Computed values

hexagonal Ba5InGa5 (P-6m2) / DFT (r2SCAN) / bulk modulus: 27 GPa
tetragonal ScZrSb2 (I41/amd) / r2SCAN+rVV10 / mean Bader basin volume (Sc): 12.1 Å³ / mean Bader basin volume (Zr): 16.3 Å³ / mean Bader basin volume (Sb): 35.4 Å³
monoclinic Sr3Rh2Ga4 (C2/m) / DFT (r2SCAN) / formation energy: -0.60 eV per atom
monoclinic Mo2SbSe2 (P21/m) / DFT (r2SCAN) / interband ε2 (3 eV): 18 / interband ε2 (5 eV): 13
cubic TlAg3MnSe4 (P-43m) / r2SCAN+rVV10 / states at the Fermi level per eV per atom of its element (Tl 6s): 0.015 / states at the Fermi level per eV per atom of its element (Tl 6p): 0.13 / states at the Fermi level per eV per atom of its element (Ag 4d): 0.22 / states at the Fermi level per eV per atom of its element (Mn 3d): 0.47 / states at the Fermi level per eV per atom of its element (Se 4p): 0.61
monoclinic C10H14O5 (Cc) / r2SCAN+rVV10 / mean Bader basin volume (C): 7.2 Å³ / mean Bader basin volume (H): 6.0 Å³ / mean Bader basin volume (O): 15.9 Å³
monoclinic C8H8Br4 (P21/c) / r2SCAN+rVV10 / mean Bader basin volume (C): 9.0 Å³ / mean Bader basin volume (H): 6.2 Å³ / mean Bader basin volume (Br): 34.2 Å³
triclinic BOS (P1) / r2SCAN+rVV10 / energy above hull: 86 meV/atom / cohesive energy: 5.57 eV/atom / density: 2.22 g/cm³
monoclinic PdPO4·H2O (C2/c) / DFT (r2SCAN) / energy above hull: 0.0 meV/atom / cohesive energy: 4.32 eV/atom / density: 4.03 g/cm³
rhombohedral Sr3Y3MgTe8 (R-3m) / r2SCAN+rVV10 / mean Bader basin volume (Sr): 20.2 Å³ / mean Bader basin volume (Y): 16.8 Å³ / mean Bader basin volume (Mg): 7.2 Å³ / mean Bader basin volume (Te): 48.7 Å³
monoclinic KLaCr2O8 (P21/c) / DFT (r2SCAN) / hole mass (along c): 4.7 m_e
orthorhombic YMg2Pt (Cmcm) / DFT (r2SCAN) / permittivity at 633 nm (ε1): -7.5 / permittivity at 633 nm (ε2): 18